First-principles data

Calculations on CdHgZn2Se4 in P3m1 with PET-OMAD-S+D3(BJ) (machine-learned potential) yield a Hill-averaged shear modulus G$_{H}$ of 17.91 GPa, a Hill-averaged Young's modulus of 48.86 GPa, an elastic modulus C$_{11}$ of 79.64 GPa, an elastic modulus C$_{12}$ of 47.59 GPa, an elastic modulus C$_{13}$ of 44.24 GPa and an elastic modulus C$_{33}$ of 110.8 GPa.
With LDA, we obtain for BaMgIn$_{2}$ in No. 225 a Hill-averaged shear modulus G$_{H}$ of 4.55 GPa, a Hill-averaged Young's modulus of 13.15 GPa, an elastic modulus C$_{11}$ of 59.82 GPa, an elastic modulus C$_{12}$ of 29.34 GPa, an elastic modulus C$_{44}$ of 1.39 GPa and a ν$_{H}$ of 0.445.
Calculations on HgZn$_{3}$SeS$_{3}$ in No. 25 with Stillinger-Weber (force field) yield a Hill-averaged shear modulus G$_{H}$ of 27.29 GPa, a Hill-averaged Young's modulus of 73.19 GPa, an ω$_{max}$(Γ) of the simulation cell of 448.5 cm^-1, a ν$_{H}$ of 0.341, a polycrystalline longitudinal sound velocity of 4.570 km/s and an aggregate shear-wave velocity V$_{S}$ of 2.245 km/s.
Calculations on ZnHg3S2Se2 in C2 with MACE-MPA-0 (machine-learned potential) yield a Hill-averaged shear modulus G$_{H}$ of 15.84 GPa, a Hill-averaged Young's modulus of 42.72 GPa, an ω$_{max}$(Γ) of the simulation cell of 252.1 cm^-1, a Hg$_{2}$SSe–Zn$_{2}$SSe mixing energy (I$\bar{4}$2d endmembers as reference) of 9.694 meV per atom, a ν$_{H}$ of 0.348 and a polycrystalline longitudinal sound velocity of 3.156 km/s.
Calculations on HfV$_{4}$ in No. 12 with MACE-MPA-0 (machine-learned potential) (remark: doubtful: it relaxed to a cell whose proportions differ from the given one's by over 8%) yield a Hill-averaged shear modulus G$_{H}$ of 22.85 GPa, a Hill-averaged Young's modulus of 64.39 GPa, a ν$_{H}$ of 0.409, a polycrystalline longitudinal sound velocity of 4.241 km/s, an aggregate shear-wave velocity V$_{S}$ of 1.663 km/s and an elastic Debye temperature θ$_{D}$ of 225.7 K.
Calculations on MgAl$_{2}$GeN$_{4}$ in No. 121 with GGA-PBEsol yield a Hill-averaged shear modulus G$_{H}$ of 98.86 GPa, a Hill-averaged Young's modulus of 250.7 GPa, an elastic modulus C$_{11}$ of 262.9 GPa, an elastic modulus C$_{12}$ of 129.9 GPa and an elastic modulus C$_{13}$ of 150.2 GPa.
Calculations on Ga$_{5}$As$_{4}$Sb in No. 160 with GGA-PBEsol yield a Hill-averaged shear modulus G$_{H}$ of 38.22 GPa, a Hill-averaged Young's modulus of 95.66 GPa, an elastic modulus C$_{11}$ of 119.9 GPa, an elastic modulus C$_{12}$ of 39.76 GPa, an elastic modulus C$_{13}$ of 31.66 GPa and an elastic modulus C$_{33}$ of 131.2 GPa.
With PET-OMat-S (machine-learned potential), we obtain for Pb$_{2}$SiGe$_{3}$ in No. 156 a Hill-averaged shear modulus G$_{H}$ of 22.24 GPa, a Hill-averaged Young's modulus of 56.99 GPa, an elastic modulus C$_{11}$ of 73.95 GPa, an elastic modulus C$_{12}$ of 29.35 GPa, an elastic modulus C$_{13}$ of 24.83 GPa and an elastic modulus C$_{33}$ of 84.81 GPa.
With GGA-PBEsol, we obtain for Cd$_{4}$SSe$_{2}$Te in No. 160 a Hill-averaged shear modulus G$_{H}$ of 15.00 GPa, a Hill-averaged Young's modulus of 40.92 GPa, an elastic modulus C$_{11}$ of 74.37 GPa, an elastic modulus C$_{12}$ of 39.78 GPa, an elastic modulus C$_{13}$ of 35.56 GPa and an elastic modulus C$_{33}$ of 80.84 GPa.
With PET-OMAD-S+D3(BJ) (machine-learned potential), we obtain for LaAg$_{2}$InO$_{4}$ in No. 164 a Hill-averaged shear modulus G$_{H}$ of 10.76 GPa, a Hill-averaged Young's modulus of 31.12 GPa, an elastic modulus C$_{11}$ of 100.8 GPa, an elastic modulus C$_{12}$ of 72.52 GPa, an elastic modulus C$_{13}$ of 87.27 GPa and an elastic modulus C$_{33}$ of 237.1 GPa.
With GGA-PBEsol, we obtain for Pd$_{5}$Au in No. 123 a Hill-averaged shear modulus G$_{H}$ of 50.79 GPa, a Hill-averaged Young's modulus of 140.4 GPa, an elastic modulus C$_{11}$ of 283.6 GPa, an elastic modulus C$_{12}$ of 137.0 GPa, an elastic modulus C$_{13}$ of 179.8 GPa and an elastic modulus C$_{33}$ of 233.4 GPa.
With GGA-PBEsol, we obtain for ScAgIn$_{2}$ in No. 225 a Hill-averaged shear modulus G$_{H}$ of 16.73 GPa, a Hill-averaged Young's modulus of 46.49 GPa, an elastic modulus C$_{11}$ of 88.26 GPa, an elastic modulus C$_{12}$ of 60.92 GPa, an elastic modulus C$_{44}$ of 19.15 GPa and a ν$_{H}$ of 0.389.
Calculations on Lu$_{3}$BiO$_{4}$Br$_{4}$ in No. 107 with SevenNet-l3i5+D3(BJ) (machine-learned potential) yield a Hill-averaged shear modulus G$_{H}$ of 22.30 GPa, a Hill-averaged Young's modulus of 56.22 GPa, an ω$_{max}$(Γ) of the simulation cell of 607.7 cm^-1, a LuOBr–BiOBr mixing energy (P4/nmm endmembers as reference) of 13.20 meV per atom and a ν$_{H}$ of 0.260.
With PET-OMAD-S (machine-learned potential), we obtain for GeSi$_{7}$ in No. 38 a Hill-averaged shear modulus G$_{H}$ of 49.09 GPa, a Hill-averaged Young's modulus of 123.5 GPa, a ν$_{H}$ of 0.258, an empirically predicted hardness H$_{V}$ of 7.412 GPa, a polycrystalline longitudinal sound velocity of 7.396 km/s and an aggregate shear-wave velocity V$_{S}$ of 4.224 km/s.
With PET-MAD-S 1.6+D3(BJ) (machine-learned potential), we obtain for Po$_{3}$TeSe$_{8}$ in No. 5 a Hill-averaged shear modulus G$_{H}$ of 8.93 GPa, a Hill-averaged Young's modulus of 23.47 GPa, an ω$_{max}$(Γ) of the simulation cell of 198.2 cm^-1, a TeSe$_{2}$–PoSe$_{2}$ mixing energy (C2 endmembers as reference) of 3.243 meV per atom and a ν$_{H}$ of 0.315.
Calculations on W$_{2}$Co$_{3}$Al in No. 65 with PET-OMat-S (machine-learned potential) yield a Hill-averaged shear modulus G$_{H}$ of 90.26 GPa, a Hill-averaged Young's modulus of 240.0 GPa, a ν$_{H}$ of 0.330, a polycrystalline longitudinal sound velocity of 5.339 km/s, an aggregate shear-wave velocity V$_{S}$ of 2.692 km/s and an elastic Debye temperature θ$_{D}$ of 385.2 K.
Calculations on SrH$_{2}$PbO$_{2}$Br$_{2}$ in No. 8 with MACE-MPA-0+D3(BJ) (machine-learned potential) yield a Hill-averaged shear modulus G$_{H}$ of 12.51 GPa, a Hill-averaged Young's modulus of 33.13 GPa, a ν$_{H}$ of 0.324, a polycrystalline longitudinal sound velocity of 3.029 km/s, an aggregate shear-wave velocity V$_{S}$ of 1.544 km/s and an elastic Debye temperature θ$_{D}$ of 191.9 K.
With PET-MAD-S 1.6 (machine-learned potential), we obtain for Mg2Zn4SeS4Te in P3 a Hill-averaged shear modulus G$_{H}$ of 24.71 GPa, a Hill-averaged Young's modulus of 65.31 GPa, an elastic modulus C$_{11}$ of 98.42 GPa, an elastic modulus C$_{12}$ of 47.54 GPa, an elastic modulus C$_{13}$ of 38.86 GPa and an elastic modulus C$_{33}$ of 101.4 GPa.
Calculations on In3TeSeS in P3m1, #156 with SevenNet-l3i5 (machine-learned potential) (remark: doubtful: it relaxed to a cell whose proportions differ from the given one's by over 8%) yield a Hill-averaged shear modulus G$_{H}$ of 14.46 GPa, a Hill-averaged Young's modulus of 37.39 GPa, an elastic modulus C$_{11}$ of 57.07 GPa, an elastic modulus C$_{12}$ of 23.01 GPa, an elastic modulus C$_{13}$ of 21.85 GPa and an elastic modulus C$_{33}$ of 33.46 GPa.
Calculations on Hg$_{4}$STe$_{3}$ in No. 25 with Stillinger-Weber (force field) yield a Hill-averaged shear modulus G$_{H}$ of 15.08 GPa, a Hill-averaged Young's modulus of 40.91 GPa, a ν$_{H}$ of 0.356, a polycrystalline longitudinal sound velocity of 2.889 km/s, an aggregate shear-wave velocity V$_{S}$ of 1.366 km/s and an elastic Debye temperature θ$_{D}$ of 145.3 K.
Calculations on VCo$_{3}$Te$_{4}$ in No. 215 with GGA-PBEsol yield a Hill-averaged shear modulus G$_{H}$ of 19.53 GPa, a Hill-averaged Young's modulus of 52.52 GPa, an elastic modulus C$_{11}$ of 79.24 GPa, an elastic modulus C$_{12}$ of 44.91 GPa, an elastic modulus C$_{44}$ of 21.28 GPa and a ν$_{H}$ of 0.345.
Calculations on Mg$_{3}$ZnZr$_{4}$Rh$_{4}$ in No. 107 with MACE-MPA-0 (machine-learned potential) yield a Hill-averaged shear modulus G$_{H}$ of 45.99 GPa, a Hill-averaged Young's modulus of 118.3 GPa, an ω$_{max}$(Γ) of the simulation cell of 279.8 cm^-1, a MgZrRh–ZnZrRh mixing energy (P4/nmm endmembers as reference) of -5.936 meV per atom, a ν$_{H}$ of 0.286 and a polycrystalline longitudinal sound velocity of 4.646 km/s.
With PET-OMat-S (machine-learned potential), we obtain for SnGe$_{4}$ in No. 160 a Hill-averaged shear modulus G$_{H}$ of 32.91 GPa, a Hill-averaged Young's modulus of 81.04 GPa, an elastic modulus C$_{11}$ of 97.70 GPa, an elastic modulus C$_{12}$ of 28.32 GPa, an elastic modulus C$_{13}$ of 22.70 GPa and an elastic modulus C$_{33}$ of 109.7 GPa.
With MACE-MPA-0+D3(BJ) (machine-learned potential), we obtain for CaPb$_{3}$Ga$_{4}$O$_{10}$ in No. 1 a Hill-averaged shear modulus G$_{H}$ of 42.88 GPa, a Hill-averaged Young's modulus of 114.5 GPa, an ω$_{max}$(Γ) of the simulation cell of 695.1 cm^-1, a Ca$_{2}$Ga$_{2}$O$_{5}$–Pb$_{2}$Ga$_{2}$O$_{5}$ mixing energy (Ima2 endmembers as reference) of 3.170 meV per atom, a ν$_{H}$ of 0.335 and a polycrystalline longitudinal sound velocity of 4.807 km/s.
With Stillinger-Weber (force field), we obtain for Cd$_{3}$ZnSe$_{3}$Te in No. 6 a Hill-averaged shear modulus G$_{H}$ of 29.11 GPa, a Hill-averaged Young's modulus of 74.19 GPa, a ν$_{H}$ of 0.274, a polycrystalline longitudinal sound velocity of 4.048 km/s, an aggregate shear-wave velocity V$_{S}$ of 2.258 km/s and an elastic Debye temperature θ$_{D}$ of 246.8 K.
Calculations on MgIrZn$_{2}$ in No. 119 with PET-OMat-S (machine-learned potential) yield a Hill-averaged shear modulus G$_{H}$ of 45.13 GPa, a Hill-averaged Young's modulus of 120.4 GPa, an elastic modulus C$_{11}$ of 147.6 GPa, an elastic modulus C$_{12}$ of 111.3 GPa, an elastic modulus C$_{13}$ of 102.1 GPa and an elastic modulus C$_{33}$ of 159.1 GPa.
With PET-OMat-S (machine-learned potential), we obtain for Zr$_{3}$MnO in No. 221 a Hill-averaged shear modulus G$_{H}$ of 51.82 GPa, a Hill-averaged Young's modulus of 136.6 GPa, an elastic modulus C$_{11}$ of 194.3 GPa, an elastic modulus C$_{12}$ of 90.88 GPa, an elastic modulus C$_{44}$ of 51.87 GPa and a ν$_{H}$ of 0.318.
Calculations on ZnIn$_{2}$ZrN$_{4}$ in No. 82 with SevenNet-0+D3(BJ) (machine-learned potential) yield a Hill-averaged shear modulus G$_{H}$ of 47.78 GPa, a Hill-averaged Young's modulus of 127.7 GPa, an elastic modulus C$_{11}$ of 168.6 GPa, an elastic modulus C$_{12}$ of 112.2 GPa, an elastic modulus C$_{13}$ of 110.9 GPa and an elastic modulus C$_{33}$ of 167.4 GPa.
Calculations on Sn$_{4}$Se$_{5}$S$_{3}$ in No. 8 with GGA-PBEsol yield a Hill-averaged shear modulus G$_{H}$ of 23.23 GPa, a Hill-averaged Young's modulus of 57.64 GPa, an ω$_{max}$(Γ) of the simulation cell of 295.4 cm^-1, a SnS$_{2}$–SnSe$_{2}$ mixing energy (Fd$\bar{3}$m endmembers as reference) of 3.451 meV per atom, a ν$_{H}$ of 0.240 and a polycrystalline longitudinal sound velocity of 3.580 km/s.
Calculations on NbRuIrMo in No. 47 with SevenNet-l3i5 (machine-learned potential) yield a Hill-averaged shear modulus G$_{H}$ of 57.22 GPa, a Hill-averaged Young's modulus of 159.9 GPa, a ν$_{H}$ of 0.398, a polycrystalline longitudinal sound velocity of 5.137 km/s, an aggregate shear-wave velocity V$_{S}$ of 2.118 km/s and an elastic Debye temperature θ$_{D}$ of 285.0 K.
Calculations on Zr$_{3}$SeS$_{2}$ in No. 155 with PET-OMAD-S (machine-learned potential) yield a Hill-averaged shear modulus G$_{H}$ of 88.49 GPa, a Hill-averaged Young's modulus of 217.7 GPa, an ω$_{max}$(Γ) of the simulation cell of 314.6 cm^-1, a ZrS–ZrSe mixing energy (P$\bar{6}$m2 endmembers as reference) of 19.40 meV per atom, a ν$_{H}$ of 0.230 and a polycrystalline longitudinal sound velocity of 6.277 km/s.
Calculations on SrAg$_{2}$Se$_{2}$ in No. 139 with PET-OMAD-S+D3(BJ) (machine-learned potential) yield a Hill-averaged shear modulus G$_{H}$ of 26.70 GPa, a Hill-averaged Young's modulus of 69.58 GPa, an elastic modulus C$_{11}$ of 92.28 GPa, an elastic modulus C$_{12}$ of 46.26 GPa, an elastic modulus C$_{13}$ of 37.82 GPa and an elastic modulus C$_{33}$ of 102.3 GPa.